Calculated properties

According to PBEsol+U, Gd3RbK2S6 (gadolinium rubidium potassium sulfide) (C2/m) has a net magnetization of 1.75 μB per atom.
At the GGA-PBEsol level, W2V2CN3 (Pmm2) shows a wavenumber of the lowest-lying optical phonon at the Brillouin zone centre (negative if imaginary) of 123.0 cm⁻¹, a dimensionless electron–phonon coupling λel-ph of 0.423 and a mean free path le of conduction electrons at 300 K of 7.507 nm.
According to vdW-DF-cx, MoTiS3Se (P3m1) (uniaxially strained by +2.25% along [11-20]) has a volume of 18.9 Å³ per atom.
According to GGA-PBEsol, AgPd (P4/nmm) (2 + 2 superlattice) has an e-ph resistivity at 300 K (I ∥ ab) of 3.880 μΩ cm, a phonon-limited resistivity along the c axis at 300 K of 4.426 μΩ cm, a dimensionless electron–phonon coupling λel-ph of 0.140 and a mean free path le of conduction electrons at 300 K of 26.63 nm.